Computed values

[DD-RSH-CAM + a hydrogenic model with r2SCAN's band mass] rhombohedral ZnInGaO4 (R3m), Ge_In center (remark: the host's gap may be too wide; this method missed its lab check): (+1/0) level relative to the valence band maximum = 4.44 eV, (+1/0) level's depth below the conduction band minimum = 0.03 eV
[r2SCAN+rVV10+SOC] Ti adatom, Se side, on free-standing monolayer Janus 2H-MoSSe (remark: the same atoms are lower as another defect; such values missed their lab check): (+1/0) level relative to the valence band maximum = 0.88 eV, (+1/0) level's depth below the conduction band minimum = 0.72 eV, ε(+1/0) − E_vac = -4.94 eV, (0/-1) level relative to the valence band maximum = 1.76 eV, (0/-1) level's depth below the conduction band minimum = -0.16 eV, ε(0/-1) − E_vac = -4.05 eV
[rev-vdW-DF2] Mn_Mo in free-standing monolayer 2H-MoTe2 (remark: its spin or shape changed in this method; such values missed their lab check): (+1/0) level relative to the valence band maximum = 0.20 eV, (+1/0) level's depth below the conduction band minimum = 0.90 eV, ε(+1/0) − E_vac = -4.88 eV, (0/-1) level relative to the valence band maximum = 0.93 eV, (0/-1) level's depth below the conduction band minimum = 0.18 eV, ε(0/-1) − E_vac = -4.15 eV
[r2SCAN with HSE06 band edges] monoclinic HfO2 (P21/c), interstitial F (remark: a lower state may be missing; the guest may have taken a host atom's site; the host's gap may be too narrow; the carriers probably lie mostly on the host's atoms): (+1/-1) level relative to the valence band maximum = 1.66 eV, (+1/-1) level's depth below the conduction band minimum = 4.03 eV
[DD-RSH-CAM + a hydrogenic model with r2SCAN's band mass] cubic SrTiO3 (Pm-3m), Cl on O's site (remark: this method missed its lab check): (+1/0) level relative to the valence band maximum = 4.27 eV, (+1/0) level's depth below the conduction band minimum = 0.00 eV
[hybrid DFT (HSE06)] adsorbed Zr atom (Zr_ad) on free-standing monolayer 1T-ZrSe2 (remark: such values missed their lab check): (+2/+1) level relative to the valence band maximum = 0.46 eV, (+2/+1) level's depth below the conduction band minimum = 0.74 eV, ε(+2/+1) − E_vac = -5.71 eV, (+1/0) level relative to the valence band maximum = 0.71 eV, (+1/0) level's depth below the conduction band minimum = 0.49 eV, ε(+1/0) − E_vac = -5.47 eV
[HSE06 + a hydrogenic model with r2SCAN's band mass] zinc-blende BP (F-43m), S_P center (remark: this method missed its lab check): (+1/0) level relative to the valence band maximum = 1.91 eV, (+1/0) level's depth below the conduction band minimum = 0.06 eV
[hybrid DFT (HSE06)] Te_ad on free-standing ML 2H-MoS2 (remark: a charge is only barely stable; such values missed their lab check): (+1/0) level relative to the valence band maximum = 0.04 eV, (+1/0) level's depth below the conduction band minimum = 2.19 eV, ε(+1/0) − E_vac = -6.34 eV